DFT results

Task: estimate the RPBE result for a Ge dangling bond back-bonded to three Ge atoms near the GeO₂/Ge(001) interface (1.5 Å into the Ge from interface 2, total charge 0, reaction: Ge• + H2O → Ge-OH + H) (remark: one path at one site in one model; the end is hardly a minimum; not checked against measurements).
Answer: relative energy of the final state (zero: separated neutral dangling bond and H₂O gas molecule) 2.29 eV